First-principles data

Sn on Al's site in InAl3P4 [P-43m] (an ordered alloy, in the growth that favours it most, with chemical potentials relative to the elements of 0 eV for Sn and -1.39 eV for Al) was studied in r2SCAN with HSE06 band edges (remark: not checked against measurements), where its defect formation energy ΔHD,q (q = +1, EF = EV) equals -1.13 eV, its defect formation energy ΔHD,q (q = -1, EF = EV) equals 3.85 eV and its formation energy (EF = Eg/2) equals 0.07 eV.

adsorbed CH3O → adsorbed CH3 + adsorbed O on η2-CuAl(001) with Al/Cu termination, lattice axes labelled so that b < c < a was studied in rev-vdW-DF2 (remark: this method missed its lab check), where its forward barrier Ea,fwd, referenced to the adsorbed reactant equals 1.61 eV.

Within RPBE, interstitial B at the coincidence interface of Pnma NiSi(010) with Ta-terminated WC-type TaN(0001) (one solute atom per 1.42 nm², matched at 5:19 surface cells, rotated by 7.4°, TaN strained by 3.5% and -3%) (remark: the same calculation in r2SCAN missed its lab check; an idealized interface, with no sites tried inside the TaN; the conductor would break within itself first) is found to have a free-surface minus interface segregation energy per solute atom (Rice-Wang, negative = embrittling), with the solute on the NiSi fracture surface of 0.00 eV.

The Nb-Sc pair (NbHf–ScHf) in m-HfO2 (charge +1, spin 1/2, about C1 symmetry, nucleus: O with 2 Hf at 2.04 Å and 1 Sc at 2.13 Å, 2.71 Å from the atom with the most spin) was studied in hybrid DFT (HSE06), where its ¹⁷O HFC principal value Aii (lowest in magnitude) equals 0.94 MHz, its oxygen-17 hyperfine interaction tensor eigenvalue with the middle absolute value equals 1.30 MHz, its oxygen-17 hyperfine interaction tensor eigenvalue farthest from zero equals -23.4 MHz and its core-polarization contribution to the ¹⁷O isotropic hyperfine coupling constant equals 6.80 MHz.

Within r2SCAN ΔSCF, an O atom (neighbours Zn at 2.00 Å (which has 5 O), Zn at 2.01 Å (4 O), Zn at 2.11 Å (5 O), Zn at 2.12 Å (4 O), In at 2.24 Å (6 O); 3.9 Å from the defect) at interstitial H (charge -1; as H on metal; nearest metals Zn at 1.6 Å, Zn at 1.7 Å, Zn at 2.9 Å, Zn at 3.2 Å and Zn at 3.2 Å) in amorphous In-Zn oxide (In:Zn = 1:5) (remark: not checked against measurements; a learned potential made the glass; usually not the lowest form at this charge; includes a lasting rearrangement of the glass; without the cell's charged background, about 0.2 eV higher per unit of positive charge) is found to have an O 1s binding energy relative to the average for oxygen in the defect-free film of -0.17 eV.

Within HSE06 ΔSCF on r2SCAN+rVV10 geometries, an F atom (in C4F4; bonded to C; F-C 1.30 Å) of reacted hexafluorobutadiene (split into C4F4 (on O and Zr) and 2 × F (on Zr)) on bare monoclinic ZrO2(-111) (coverage 0.75 per nm²) (remark: not checked against measurements; other products may be lower) is found to have a F 1s CLS relative to the F atom bonded to C in gas-phase C4F6, d(F–C) 1.31 Å of -1.41 eV.

An unsupported 0.52-nm-thick nanosheet with (0001) faces, made of trigonal Pt-Al compound Pt2Al3 [P-3m1] ([11-20] transport at 300 K, 5 atomic layers, two Al-terminated surfaces with an as-cut outer Al–Pt interlayer distance of 0.97 Å) was studied in PBEsol on rescaled r2SCAN geometries (remark: not checked against measurements), where its ballistic conductance per unit width at E − EF = -0.2 eV equals 4.19 G₀/nm, its ballistic conductance per unit width at E − EF = -0.1 eV equals 5.00 G₀/nm, its ballistic conductance per unit width at E − EF = +0.1 eV equals 3.37 G₀/nm and its ballistic conductance per unit width at E − EF = +0.2 eV equals 2.65 G₀/nm.

Within r2SCAN on HSE06 geometries, the Ti-O pair (Ti_Ga–O_i) in monoclinic Ga2O3 (charge 0, spin 1/2, on the Ga site with 6 O at a mean 2.00 Å, about C1 symmetry, nucleus: Ti with 7 O at 1.92 to 2.22 Å, part of the defect, 1.93 Å from the atom with the most spin) (remark: this charge is never the stable one) is found to have a net spin within the atom's Voronoi cell of -0.022 electrons.

An O atom (bonded to 3 In and 1 Ga; to 2 In and 1 Ga without the defect; 3.97 Å from the defect) at an O vacancy (charge +2; the missing O was bonded to 1 In and 2 Ga; nearest metals In at 1.9 Å, Ga at 2.2 Å, Ga at 2.7 Å, Ga at 3.4 Å and Ga at 3.5 Å) in amorphous In-Ga-Zn oxide (In:Ga:Zn = 3:2:1) was studied in DFT (r2SCAN) (remark: not checked against measurements; a learned potential made the glass; includes a lasting rearrangement of the glass; without the cell's charged background, about 0.2 eV higher per unit of positive charge; with the core hole its sign may differ), where its initial-state O 1s core-level shift (CLS) from the mean O binding energy in the defect-free film equals -0.36 eV and its O 1s binding energy shift in the initial-state approximation, relative to the same atom without the defect equals 0.11 eV.

Within TASK, N on O's site near the interface of SiO2 on the polar faces of Al0.25Ga0.75N (1.2 Å into the amorphous SiO2 from interface 2, the N face, (000-1), of Al0.25Ga0.75N against SiO2, at a site bonded to 2 Si) (remark: one site in one model; one charge is only metastable; includes a wider rearrangement of the stack; not converged with the cell's size; the same calculation in HSE06 missed its lab check) is found to have a trap energy ET − EV for the +3/+2 transition, with respect to the Al0.25Ga0.75N valence band of -0.89 eV.

The Sc-vacancy pair (ScGa–VGa) in α-GaN (charge 0, spin 3/2, about Cs symmetry, nucleus: N with 3 Ga at 1.92 to 1.94 Å, with the most spin, mean of 2 alike) was studied in hybrid DFT (HSE06), where its smallest-magnitude principal value of the ¹⁴N hyperfine tensor equals -0.10 MHz, its ¹⁴N HFC principal value Aii (second largest in magnitude) equals -0.13 MHz, its largest-magnitude principal component of the nitrogen-14 hyperfine interaction equals 37.2 MHz and its core-polarization contribution to the ¹⁴N isotropic hyperfine coupling constant equals -12.7 MHz.

chlorine incorporated in place of oxygen in the amorphous InGaZnO4 network (first shell of the O site before the defect is introduced: Ga at 1.82 Å, In at 2.10 and 2.11 Å) was studied in HISS (remark: a learned potential made the glass; not checked against measurements; one site in one model), where its Fermi level, counted upwards from the conduction band minimum, at which the ion takes two electrons and parts into a neutral O vacancy and a distant ion (charge +1) equals 0.49 eV.

Within DD-r2SCAN + one-dimensional multiphonon theory with HSE06 coupling, the Mg-H pair (Mg_Al–H_i) in α-Al2O3 [R-3c] (μ_tot(q = 0) = 0 μB, μ_tot(q = -1) = 1 μB, q = 0 in a metastable atomic configuration) (remark: one charge is never the lowest (negative U); one vibration describes it poorly; from an extrapolated curve; such values missed their lab check badly, and real capture can be far faster) is found to have an electron capture cross-section σn at 300 K via direct multiphonon emission, defect charge q = 0 before capture of 1.2e-17 cm².

The band of the symmetric C-H stretch of CH3 bonded to Si (3 modes per cell) at the reacting site after the step Si-H* + SiMe3(NMe2) → Si-SiMe3* + HNMe2 on Si(111) with 100% of its topmost atoms present as Si–H (one H each) (cell area 1.2 nm²) was studied in r2SCAN+rVV10 (remark: not checked against measurements; the product may have lower forms), where its infrared intensity I⊥ (per cell, field perpendicular to the surface plane) equals 11 km/mol.

ZrO2 in the antipolar Pbca structure, dual-substituted on the cation sublattice with 3.12% Mg and 3.12% W (zero pressure, one Zr30MgWO64 SQS) was studied in DFT (LDA) (remark: not checked against measurements), where its min(apc, bpc, cpc) equals 4.978 Å, its intermediate-length cell edge in the pseudocubic setting equals 5.024 Å and its longest pseudocubic lattice parameter equals 5.199 Å.

Within hybrid DFT (HSE06), Si-site B complexed with H in the vicinity of the Si(001)–HfO2 interface (interface 1 (upper Si(001) against HfO2) + 0.0 Å into a-HfO2) (remark: one site in one model; includes a wider rearrangement of the stack; the passivant doesn't stay bonded at the defect; not checked against measurements) is found to have a H binding energy for a Fermi level at the top of the Si valence band, measured from interstitial H lying 7.9 Å into the Si (positive means bound) of 2.00 eV.